InSbS [Pm] by OFR2 → calculated Eg 0.93 eV
S₁₀Sn₂Ti₂Zr [No. 12], freestanding sheet, 2 layers by SOGGA → conduction-band effective mass 0.52 m_0
MoSiTa [No. 189] by DFT-PBEsol → DOS near EF (about ±0.2 eV) 0.355 states/eV per atom, polycrystalline shear modulus in the Voigt-Reuss-Hill approximation 128.1 GPa, VRH-averaged elastic modulus E 327.2 GPa, elastic stiffness constant C11 411.8 GPa, elastic stiffness constant C12 164.9 GPa, elastic stiffness constant C13 175.7 GPa
Mg₂Te₇Zn₅ [No. 44], neutral Mg-site vacancy, 28-atom cell by DFT (LDA) (remark: doubtful) → net μ_spin per cell 0.000 μB
Cu₂In₂Sb [No. 12], (100) surface plane, 4.3 Å film by DFT-HSE06 (remark: doubtful: it includes the strain energy of another functional's geometry) → surface energy per unit area 0.56 J/m2
BaGe₃Ir [No. 107] by DFT-r2SCAN → a 4.563 angstrom, length of lattice vector c 10.23 angstrom
B₂MnRh₅Sc₂ [No. 127], vanadium-for-Mn substitution, 1 in 4 by PET-OMat-S (machine-learned potential) (remark: not the ground state) → energy of substitution -0.16 eV
C₂TiV, film, in (11-20) orientation,, about 7 Å thick (on the ordered crystal's own axes), with Ta for the outermost V by DFT-r2SCAN → DOS near EF (about ±0.2 eV) 0.410 states/eV per atom
F₈MgNi₃ [No. 166] by DFT-HSE06 → largest local spin magnetic moment μ_spin 1.728 μB
AlMn₅ [No. 65] by MACE-MPA-0 (machine-learned potential) → cell volume per atom 11.4 Å3/atom
Ta2PdSe6 [C2/m] by HSEsol → DOS near EF (about ±0.4 eV) 0.110 states/eV per atom
SrAu2Ag2 [I4/mmm] by DFT-HSE06 → DOS near EF (about ±0.4 eV) 0.295 states/eV per atom
BiK₂S₄Y [No. 10] by DFT-HSE06 → calculated largest gap near EF 2.823 eV, calculated electronic gap between occupied and empty levels 2.823 eV
Au₁₂CuIn₃ [No. 123] by DFT-r2SCAN → a 4.168 angstrom, length of lattice vector c 16.43 angstrom
CaNiP₂Pd [No. 119], (100) surface plane, 8.0 Å film by DFT-r2SCAN → average nearest-neighbor distance 2.393 angstrom, vertical distance between the film's topmost and bottommost nuclei 6.168 angstrom, minimum interatomic distance 2.204 angstrom
BaFeLa₂S₅ [No. 140], neutral Fe-site vacancy, 36-atom cell by r²SCAN+rVV10 → net μ_spin per cell 14 μB, largest local spin magnetic moment μ_spin 3.581 μB
CdBe2HgTe4 [I-4] by DFT-PBEsol → elastic stiffness constant C33 66.79 GPa, elastic stiffness constant C44 30.94 GPa, highest Gamma-point phonon wavenumber of the calculated cell 465.4 cm-1, Poisson's ratio (Voigt–Reuss–Hill average) 0.293, polycrystalline longitudinal sound velocity 3.594 km/s, vt (polycrystal) 1.945 km/s
Sc4InS2 [Cmcm], neutral In vacancy, 28-atom cell by DFT-PBEsol (remark: doubtful: it relaxed to a cell whose proportions differ from the given one's by over 8%) → DOS near EF (about ±0.4 eV) 0.700 states/eV per atom
MgPdGa [Pnma], (100) surface, 11.6 Å film by HSEsol (remark: doubtful: it includes the strain energy of another functional's geometry) → surface energy per unit area 1.31 J/m2
La₄ScY₄ [No. 139], (001) surface plane, 5.1 Å film by DFT-HSE06 → work function Φ 2.60 eV
PbSe₄Tl₂Zr [No. 15] by DD-PBE0 → calculated largest gap near EF 0.995 eV, calculated electronic gap between occupied and empty levels 0.995 eV
Al₂La₄O [No. 139] by r²SCAN+D3(BJ) → ΔHf -1.04 eV atom⁻¹
LiTiFePt [F-43m], (110) surface, 4.2 Å film by DFT-PBEsol (remark: doubtful) → DOS near EF (about ±0.2 eV) 0.999 states/eV per atom, spin polarisation near the Fermi level -58.84 %, largest local spin magnetic moment μ_spin 2.249 μB
CrCsTe₂ [No. 12] by DFT-r2SCAN → polycrystalline shear modulus in the Voigt-Reuss-Hill approximation 20.75 GPa, VRH-averaged elastic modulus E 51.72 GPa, largest local spin magnetic moment μ_spin 3.410 μB, Poisson's ratio (Voigt–Reuss–Hill average) 0.246, polycrystalline longitudinal sound velocity 3.337 km/s, vt (polycrystal) 1.936 km/s